First-principles data

GGA-PBE predicts that α-cristobalite SiO2 [P41212] has an energy difference ΔE with respect to the C2221 phase of -0.49 meV/atom.